According to r2SCAN+U, V<sub>2</sub>TiScRbO<sub>8</sub> (space group Cm, #8) has a formation energy of -2.92 eV/atom.

At the HSE06+D3 level, ReW<sub>2</sub>TaS<sub>8</sub> (space group Cmcm, #63) shows a formation energy of -0.97 eV/atom.

At the DFT (r2SCAN) level, Na<sub>2</sub>GeS<sub>3</sub> (space group Cmc2<sub>1</sub>, #36) shows a formation energy of -0.98 eV/atom.

At the DFT (r2SCAN) level, NiBeP (space group F-43m) shows a formation energy of -0.44 eV/atom.

At the HSE06+D3 level, Cs6GaSb3 (space group P63/mmc) shows a formation energy of -0.54 eV/atom.

According to DFT (r2SCAN), Ir<sub>3</sub>Ba<sub>4</sub>LiN<sub>6</sub> (space group Im-3m, #229) has a formation energy of -0.59 eV/atom.

According to DFT (r2SCAN), ZrSc (space group P-6m2, #187) has a formation energy of 0.03 eV/atom.

At the r2SCAN0 level, GeSiB<sub>2</sub>As<sub>4</sub>O<sub>13</sub> (space group P1, #1) shows a formation energy of -1.87 eV/atom.

According to DFT (r2SCAN), NiMgO<sub>2</sub> (space group R-3m, #166) has a formation energy of -2.06 eV/atom.

At the DFT (r2SCAN) level, AgYO<sub>2</sub> (space group R-3m, #166) shows a formation energy of -2.35 eV/atom.

At the DFT (r2SCAN) level, BaPbHfTiS6 (space group P21/m) shows a formation energy of -1.63 eV/atom.

According to DFT (r2SCAN), VCrGa2 (space group Fm-3m) has a formation energy of -0.18 eV/atom.

At the DFT (r2SCAN) level, ScGa2Al (space group P4/mmm) shows a formation energy of -0.50 eV/atom.

At the r2SCAN+rVV10 level, Ta<sub>2</sub>In<sub>3</sub>LiO<sub>6</sub> (space group P6<sub>3</sub>/mcm, #193) shows a formation energy of -2.16 eV/atom.

According to r2SCANh, ZnCdMg<sub>2</sub>Si<sub>3</sub>As<sub>6</sub>S (space group P1, #1) has a formation energy of -0.48 eV/atom.

At the DFT (r2SCAN) level, YIrH6 (space group R-3m) shows a formation energy of -0.53 eV/atom.

According to DFT (r2SCAN), AlSi<sub>3</sub>O<sub>2</sub>N<sub>4</sub>H (space group Amm2, #38) has a formation energy of -1.64 eV/atom.

At the DFT (r2SCAN) level, Ga<sub>5</sub>Y<sub>3</sub>Si (space group P-62m, #189) shows a formation energy of -0.77 eV/atom.

According to r2SCAN+rVV10, Mo<sub>3</sub>Sb<sub>2</sub>Te<sub>3</sub> (space group C2/m, #12) has a formation energy of -0.14 eV/atom.

According to r2SCAN+rVV10, TmTlS<sub>2</sub> (space group R-3m, #166) has a formation energy of -1.74 eV/atom.

According to DFT (r2SCAN), LiZn2Ge (space group F-43m) has a formation energy of -0.03 eV/atom.

According to DFT (r2SCAN), Ga<sub>2</sub>In<sub>2</sub>MgO<sub>7</sub> (space group P6<sub>3</sub>mc, #186) has a formation energy of -2.13 eV/atom.

At the DFT (r2SCAN) level, BiO<sub>2</sub> (space group F-43m, #216) shows a formation energy of -0.99 eV/atom.

According to DFT (r2SCAN), CdCa<sub>4</sub>O<sub>5</sub> (space group I4/m, #87) has a formation energy of -2.84 eV/atom.